Calculated properties

Compound, Case, Functional, Remark, Result
SiF4 on Ge(100)-(2×1) with each dimer atom capped by a single Cl, "intact molecule, surface coverage 0.78 nm^-2", HSE06-D3//r²SCAN+rVV10, not checked against measurements, ΔE_ads (negative means binding) -0.18 eV
bcc Mo Σ3(111)[1-10] symmetric tilt grain boundary with interstitial B, "0.17 nm² of boundary per B atom, tensile test along the boundary normal at T = 0 K, in-plane lattice constants held fixed, 30-site bicrystal, shortest in-plane dimension 4.5 Å, boundary separation 14 Å", DFT (r2SCAN), -, "mean lateral stress (at the highest normal stress, tension positive) 23.8 GPa; shear stress on the boundary plane (at the highest normal stress) 0.0 GPa"